DFT results

| formula | space group | functional | result |
|---|---|---|---|
| ordered CsNa0.5Li1.5Sb | Pm, No. 6 | r2SCAN+rVV10 | hole mass along the b-axis 0.24 m_e; hole mass parallel to the c-axis 1.1 m_e; hole effective mass perpendicular to the bc plane 18 m_e |
| Cs3Y3ZrS8 | R-3m, No. 166 | r2SCAN+rVV10 | hole effective mass in the ab plane 0.63 m_e; hole mass parallel to the c-axis 14 m_e |
| Ge4SiS6 | Cc | r2SCAN+rVV10 | m* of holes at 9° from the a-axis 1.3 m_e; hole effective mass at 9 degrees from the direction perpendicular to the ab plane 1.6 m_e; hole mass along the b-axis 2.3 m_e |
| Ba2RhRuO6 | C2/m, No. 12 | r2SCAN | hole effective mass at 7 degrees from the direction perpendicular to the ab plane 1.1 m_e; hole mass along the b-axis 2.0 m_e; m* of holes at 7° from the a-axis 2.5 m_e |
| SrSi7N10 | Pc, No. 7 | r2SCAN | hole effective mass at 7 degrees from the direction perpendicular to the bc plane 1.6 m_e; hole mass along the b-axis 2.3 m_e; valence-band hole effective mass at an angle of 7° to c 11 m_e |
| BaSnF6 | R-3, No. 148 | r2SCAN | hole effective mass in the ab plane 14 m_e; hole mass parallel to the c-axis 30 m_e |
| CaCuF4 | Pnc2, No. 30 | r2SCAN | hole mass parallel to the c-axis 2.3 m_e; hole mass along the b-axis 4.2 m_e |
| Sr6Lu2Al4O15 | C2, No. 5 | r2SCAN | hole effective mass at 6 degrees from the direction perpendicular to the bc plane 7.1 m_e; hole mass along the b-axis 9.0 m_e; valence-band hole effective mass at an angle of 6° to c 14 m_e |
| BaCaCdSb2 | Cmc2_1, No. 36 | r2SCAN+rVV10 | hole mass parallel to the c-axis 0.16 m_e; hole eff. mass (a direction) 0.63 m_e; hole mass along the b-axis 0.67 m_e |
| RbK2InBr4 | P2/m | r2SCAN+rVV10 | hole effective mass at 4 degrees from the direction perpendicular to the ab plane 2.5 m_e; hole mass along the b-axis 6.6 m_e; m* of holes at 4° from the a-axis 7.0 m_e |
| CoV3O8 | P1, No. 1 | r2SCAN+U | hole effective mass perpendicular to the bc plane 3.5 m_e; hole mass along the b-axis 5.7 m_e |
| Rb2NpPuS4 | P2/m, No. 10 | r2SCAN+rVV10 | hole mass along the b-axis 0.38 m_e; m* of holes at 6° from the a-axis 4.3 m_e; hole effective mass at 6 degrees from the direction perpendicular to the ab plane 28 m_e |